Calculated properties

crystal; symmetry; case; method; remark; formation enthalpy [eV atom⁻¹]
HfTiTaNbN₄; P2; 2/2 SL; SevenNet-0 (machine-learned potential); -; -1.40
intermetallic WMoNi₆; P-6m2; -; MACE-MPA-0 (machine-learned potential); -; -0.06
Rb₄KNaAu₂O₂; P4/mmm; 2/2 SL; PBEsol; -; -0.67
Mn₂Cu₂Cd₂AlIn; P4mm; 1/1 SL; LDA; doubtful: it includes the strain energy of another functional's geometry; 0.14
Ti₂AlSb (titanium aluminum antimonide); Pmmm; -; PET-OMat-S (machine-learned potential); -; -0.30
MnPtTeSe; Pmma; 1/1 SL; r2SCAN; "not the ground state; doubtful: it includes the strain energy of another functional's geometry"; -0.29
SrMgF4; P4/mmm; -; r²SCAN+SOC; doubtful: it includes the strain energy of another functional's geometry; -3.85
ScInO₃ (scandium indium oxide); P3m1; 1/1 SL; PBE; doubtful: it includes the strain energy of another functional's geometry; -2.41
FeCoPt₃PdNi₂; Pmm2; 2/2 SL; PBE; -; -0.10
Ga2TeSe; -; sheet; MACE-MPA-0+D3(BJ) (machine-learned potential); -; -0.37
Sb₂SeTe₂; -; sheet; LDA; doubtful: it includes the strain energy of another functional's geometry; -0.08
intermetallic AgCu₃Ni₂Sn₂; Pmm2; -; LDA; doubtful: it includes the strain energy of another functional's geometry; 0.02
La₂SbF₂Cl; P4mm; -; LDA; doubtful: it includes the strain energy of another functional's geometry; -2.83
V₂TaTiC₄ (vanadium tantalum titanium carbide); P2/m; 1/1 SL; SevenNet-l3i5 (machine-learned potential); -; -0.63
CoNiSi₂Ge₂; R3m; 4/4 SL; PBEsol; -; -0.37
Ge₂SnSiO₈; P1; 1/1 SL; PBE; doubtful: it includes the strain energy of another functional's geometry; -1.77
intermetallic ThAg₂; P6/mmm; -; PBEsol; -; -0.18
Ag₂AlInTe₄ (silver aluminum indium telluride); I-4; 1/1 SL; r2SCAN; -; -0.41
In₃GaTeSeS₂; P3m1; 3/3 SL; optB86b-vdW; doubtful: it includes the strain energy of another functional's geometry; -0.48
WVS2Te2; P3m1; -; LDA; -; -0.59
HgMgSe₂ (mercury magnesium selenide); P6₃mc; -; PET-OMAD-S (machine-learned potential); -; -0.70
intermetallic AuAgSn₂; Pmma; -; LAK; doubtful: it includes the strain energy of another functional's geometry; 0.18
Cs2Sn2IBrCl4; P4/mmm; 2 + 2 superlattice; RPBE; doubtful: it includes the strain energy of another functional's geometry; -1.56
Sc2TaNbRu2Fe2; Pma2; 2 + 2 superlattice; PBEsol; -; -0.37
BiScO3; R3c; -; PBE; -; -2.35
In₄N₂SbAs; Pmm2; 1/1 SL; r²SCAN+D4; doubtful: it includes the strain energy of another functional's geometry; 0.06
Fe2NiPtB4; Pm; 2 + 2 superlattice; PBEsol; -; -0.28
RbYF₄ (rubidium yttrium fluoride); R-3m; -; SevenNet-l3i5+D3(BJ) (machine-learned potential); -; -3.77
TiVMo2N4; P-6m2; 2 + 2 superlattice; PBEsol; -; -1.12
CoTe2; -; sheet; MACE-MPA-0 (machine-learned potential); doubtful: it includes the strain energy of another functional's geometry; -0.16
intermetallic NiNbMo₂; Fm-3m; -; r2SCAN; doubtful: it includes the strain energy of another functional's geometry; 0.26
intermetallic LiMgBi; P4/nmm; -; LDA; doubtful: it includes the strain energy of another functional's geometry; -0.42